Computed values

Calculations on the etch step (*Ge)2(*SiCl)SiCl → the surface without it + SiCl2(g) (SiCl2 leaving, with its neighbour's Cl; Ge in place of two of the site's Si neighbours) on (2×1)-reconstructed Si(100) carrying one Cl on every dimer atom (1.18 nm² cell) with transition-state theory on HSE06-D3(BJ)//r²SCAN+rVV10 (remark: r2SCAN+rVV10 missed its lab check on barriers; for the first to leave a perfect terrace; the products lie above the transition state; the saddle may be that of another motion) yield a log10 of the first-order rate constant k (s⁻¹) for crossing the barrier at 25 °C of -65.5, a log10 of the first-order rate constant k (s⁻¹) for crossing the barrier at 250 °C of -30.8 and a log10 of the first-order rate constant k (s⁻¹) for crossing the barrier at 600 °C of -12.3.